| crystal | case | theory | remark | result |
|---|---|---|---|---|
| clean RuAl(110) | surface Al atom (bonded to 6 Ru and 4 Al, and to Ru of the adsorbate; level with the adsorbate-free surface's top heavy atom; one of 2 alike) beside reacted (benzene)(1,3-cyclohexadiene)ruthenium (split into C12H13Ru (on Al and Ru) and H (on Ru)), 1.00 nm⁻² coverage | RPBE ΔSCF on r²SCAN+rVV10 geometries | its lab check passed, but had no case like this; other products may be lower | aluminum 2p3/2 core-electron binding energy shift (ΔCEBE) from the same level in the substrate 0.29 eV |
| hydroxylated monoclinic ZrO2 (-111) surface with a bridging OH density of 4.5 nm⁻² | HfCl4 adsorbed on a full inhibitor layer of ethanol (bound by EtOH + OH* → C2H5O* + H2O; 4.5 per nm²), less one molecule per cell,, in-plane cell area 1.33 nm² | transition-state theory on ωB97M-V//r²SCAN+rVV10 | not checked against measurements; with estimated vibrations | molecular desorption activation energy from the local Arrhenius slope at 250 °C 3.21 eV; log10(k_des/s⁻¹) for molecular desorption at 150 °C -21.0; log10(k_des/s⁻¹) for molecular desorption at 250 °C -13.7; log10(k_des/s⁻¹) for molecular desorption at 350 °C -8.7 |
| surface reaction H2O* + I* → HI* + OH* on the Al-terminated Al3Ti(110) surface | - | RPBE//rev-vdW-DF2 | not checked against measurements | reaction energy E_rxn, non-interacting separate adsorbates 0.58 eV |
| dissociation of adsorbed SiI3CH2CHCH2 into adsorbed CH2CHCH2 and SiI3 on the Si-terminated NiSi2(111) surface | - | optB88-vdW//rev-vdW-DF2 | not checked against measurements | reaction energy E_rxn, non-interacting separate adsorbates -0.71 eV |